{"formula": "reaction of adsorbed CH3CH2OH with adsorbed Cl to give adsorbed CH3CH2O and adsorbed HCl on Mo(110) pre-covered with 8.0 Cl atoms per nm²", "case": "surface cell area 1.12 nm²", "xc": "harmonic transition-state theory on r²SCAN+rVV10//rev-vdW-DF2", "remark": "the same calculation in rev-vdW-DF2 missed its lab check on clean surfaces' barriers; the layer rearranges into a higher form than its reference, and a lower one may exist; the barrier may be too high, as the path starts above the reactants' lowest state; may be too fast, as any rise to the separated fragments isn't counted", "base-10 logarithm of the per-site forward rate constant in s⁻¹ at 200 °C and unit coverages": -0.6, "base-10 logarithm of the per-site forward rate constant in s⁻¹ at 300 °C and unit coverages": 1.8, "base-10 logarithm of the per-site forward rate constant in s⁻¹ at 400 °C and unit coverages": 3.5}
{"formula": "the reaction Ru(cymene)(chd)* → Ru(cymene)* + chd* on Ru(10-15) precovered with 11.8 H per nm²", "case": "1.69 nm² cell, chd: 1,3-cyclohexadiene, cymene: p-cymene", "xc": "harmonic transition-state theory on optB88-vdW//rev-vdW-DF2", "remark": "the same calculation in rev-vdW-DF2 missed its lab check on clean surfaces' barriers; an adsorbate's ring lies on the surface, and has nearly left its metal; an adsorbed state may be short-lived; it may split as it lands; the barrier may be far too high, as the path may not begin at the reactant's lowest pose; may be too fast, as any rise to the separated fragments isn't counted", "log10 of the forward rate constant in s⁻¹ at 200 °C": 10.4, "log10 of the forward rate constant in s⁻¹ at 300 °C": 10.9, "log10 of the forward rate constant in s⁻¹ at 400 °C": 11.3}
{"formula": "reaction Rh(acac)(CO)2* → Rh(CO)2* + acac* on Rh(211) precovered with 1.7 acac per nm²", "case": "1.78 nm² cell, acac: acetylacetonate", "xc": "harmonic transition-state theory on optB88-vdW//rev-vdW-DF2", "remark": "the same calculation in rev-vdW-DF2 missed its lab check on clean surfaces' barriers; may be too fast, as any rise to the separated fragments isn't counted", "log10 of the forward rate constant in s⁻¹ at 200 °C": 5.5, "log10 of the forward rate constant in s⁻¹ at 300 °C": 6.6, "log10 of the forward rate constant in s⁻¹ at 400 °C": 7.4}
{"formula": "reaction Zn(C2H5)(dmap)* → Zn(C2H5)* + dmap* on Ni(111)", "case": "dmap: 1-dimethylamino-2-propoxide", "xc": "harmonic transition-state theory on optB88-vdW//rev-vdW-DF2", "remark": "the same calculation in rev-vdW-DF2 missed its lab check on barriers", "log10 of the forward rate constant in s⁻¹ at 200 °C": 10.8, "log10 of the forward rate constant in s⁻¹ at 300 °C": 11.2, "log10 of the forward rate constant in s⁻¹ at 400 °C": 11.5, "log10 of the site-normalized backward rate constant in s⁻¹ at unit coverages, 300 °C": 7.7, "log10 of the fraction of gas-phase collisions with the surface that lead to reaction at 300 °C": 0.0}
{"formula": "reaction Al(CH3CH(CH2)CH3)(dmap)* → Al(CH3CH(CH2)CH3)* + dmap* on Al/Cu-terminated η2-CuAl(001) (axes b < c < a)", "case": "dmap: 1-dimethylamino-2-propoxide", "xc": "harmonic transition-state theory on r²SCAN+rVV10//rev-vdW-DF2", "remark": "the same calculation in rev-vdW-DF2 missed its lab check on barriers; DFT didn't follow the whole path", "log10 of the forward rate constant in s⁻¹ at 200 °C": -3.6, "log10 of the forward rate constant in s⁻¹ at 300 °C": -0.7, "log10 of the forward rate constant in s⁻¹ at 400 °C": 1.4, "log10 of the site-normalized backward rate constant in s⁻¹ at unit coverages, 300 °C": 4.6}
{"formula": "the reaction RhCl(CO)2* → RhCl(CO)* + CO* on Si-terminated MnP-type RhSi(011) (axes b < a < c) precovered with 3.8 N(CH3)2 per nm²", "case": "1.58 nm² cell", "xc": "harmonic transition-state theory on optB88-vdW//rev-vdW-DF2", "remark": "the same calculation in rev-vdW-DF2 missed its lab check on clean surfaces' barriers; may be too fast, as any rise to the separated fragments isn't counted", "log10 of the forward rate constant in s⁻¹ at 200 °C": 2.9, "log10 of the forward rate constant in s⁻¹ at 300 °C": 4.7, "log10 of the forward rate constant in s⁻¹ at 400 °C": 6.0, "base-10 logarithm of the reaction probability per incident gas molecule at 300 °C, if not blocked by the layer": 0.0}
{"formula": "the reaction Ir(MeCp)(cod)* → Ir(MeCp)* + cod* on Ir(211) precovered with 5.5 H per nm²", "case": "1.82 nm² cell, cod: 1,5-cyclooctadiene", "xc": "harmonic transition-state theory on r²SCAN+rVV10//rev-vdW-DF2", "remark": "the same calculation in rev-vdW-DF2 missed its lab check on clean surfaces' barriers; an adsorbate's ring lies on the surface, and has nearly left its metal; the barrier may be far too high, as the path may not begin at the reactant's lowest pose; a lower path may have been missed; may be too fast, as any rise to the separated fragments isn't counted", "log10 of the forward rate constant in s⁻¹ at 200 °C": 5.6, "log10 of the forward rate constant in s⁻¹ at 300 °C": 6.8, "log10 of the forward rate constant in s⁻¹ at 400 °C": 7.7}
{"formula": "loss of one H atom from adsorbed CH2CHCH to the Pt(111) surface, leaving CHCHCH* and H*", "xc": "harmonic transition-state theory on r²SCAN+rVV10//rev-vdW-DF2", "remark": "the same calculation in rev-vdW-DF2 missed its lab check on barriers", "log10 of the forward rate constant in s⁻¹ at 200 °C": 6.6, "log10 of the forward rate constant in s⁻¹ at 300 °C": 7.8, "log10 of the forward rate constant in s⁻¹ at 400 °C": 8.6, "log10 of the site-normalized backward rate constant in s⁻¹ at unit coverages, 300 °C": 6.4}